First-principles data

compound & method & remark & result \\
\hline
Pm-3m LaMg(110) on P213 RuSi(110) & r2SCAN+rVV10 & this method failed a lab check: work of separation & work of separation 3.28 J/m^2 \\
Ba$_3$As$_2$O$_8$(0001) [R$\bar{3}$m]/MgRh$_2$O$_4$(111) [Fd$\bar{3}$m] & r2SCAN+rVV10 & - & work of separation 1.90 J/m^2; smallest cross-interface atomic separation 2.00 Å; interface dipole -1.35 eV \\
P42/mnm GeO2(100) on Cmc21 Al4CO4(010) & r2SCAN+rVV10 & - & work of separation 1.34 J/m^2; smallest cross-interface atomic separation 1.72 Å; interface dipole 0.54 eV \\
palladium silicide (10$\bar{1}$0) [P$\bar{6}$2m]/barium titanate (110) [P4mm] & r2SCAN+rVV10 & this method failed a lab check: work of separation & work of separation 1.13 J/m^2 \\
Rb$_2$PtS$_2$(011) [Immm]/Nb$_2$Se$_9$(010) [P$\bar{1}$] & r2SCAN+rVV10 & - & work of separation 0.47 J/m^2; smallest cross-interface atomic separation 2.99 Å; interface dipole -2.58 eV \\
lanthanum(100) [Fm$\bar{3}$m]/HZO(001) [P2$_1$] [ferroelectric hafnia (100)] & r2SCAN+rVV10 & this method failed a lab check: work of separation & work of separation 2.33 J/m^2 \\
Ta$_4$N$_5$(100) [I4/m]/magnesium(10$\bar{1}$0) [P6$_3$/mmc] & r2SCAN+rVV10 & - & work of separation 1.93 J/m^2; smallest cross-interface atomic separation 2.11 Å; work function of Ta$_4$N$_5$ minus that of Mg 0.64 eV \\
tetrapalladium sulfide (100) [P$\bar{4}$2$_1$c]/zinc oxide (11$\bar{2}$0) [P6$_3$mc] & r2SCAN+rVV10 & this method failed a lab check: work of separation & work of separation 1.80 J/m^2 \\
chromium dioxide (100) [P4$_2$/mnm]/zirconia(110) [P2$_1$/c] & r2SCAN+rVV10 & this method failed a lab check: work of separation & work of separation 1.02 J/m^2 \\
iron diselenide (101) [Pnnm]/alumina(100) [C2/m] & r2SCAN+rVV10 & - & work of separation 0.41 J/m^2; smallest cross-interface atomic separation 2.98 Å; interface dipole -0.26 eV \\
CaGa$_4$O$_7$(100) [C2/c]/molybdenum disulfide (0001) [R3m] & r2SCAN+rVV10 & - & work of separation 0.57 J/m^2; smallest cross-interface atomic separation 2.62 Å; interface dipole 1.26 eV \\
V(110) on ZrO2(−111) (baddeleyite structure) & r2SCAN+rVV10 & this method failed a lab check: a work of adhesion's change between two substrates & work of separation 2.62 J/m^2; work of adhesion W$_{ad}$ (at most 2γ_metal) 2.62 J/m^2; θ$_c$ 96 degrees \\
2L-CsHg$_5$Cl$_{11}$ & r2SCAN+rVV10 & - & work of separation 0.369 J/m^2; interlayer shear force constant per unit area 17.2 GPa/nm; interlayer gap measured between outermost atom centers 0.791 Å \\
P6422 TaSi2(0001) on Im-3m Cr(111) & r2SCAN+rVV10 & - & work of separation 4.04 J/m^2; smallest cross-interface atomic separation 2.36 Å; work function of TaSi$_2$ minus that of Cr 0.60 eV \\
Ag(001) on YTaO4(−111) (M′-fergusonite structure) & r2SCAN+rVV10 & this method failed a lab check: a work of adhesion's change between two substrates & work of separation 0.61 J/m^2; work of adhesion W$_{ad}$ (at most 2γ_metal) 0.61 J/m^2; θ$_c$ 122 degrees \\
AuZn(100) [Pm$\bar{3}$m]/aluminum fluoride (01$\bar{1}$2) [R$\bar{3}$c] & r2SCAN+rVV10 & this method failed a lab check: work of separation & work of separation 0.64 J/m^2 \\